DFT results

Calculations on Lu2Au2Sn in #127 with DFT-r2SCAN yield a density of 12.91 g/cm³, an energy above competing phases of 43 meV/atom, a cohesive energy of 4.61 eV/atom and a states at Fermi level of 0.29 per eV per atom.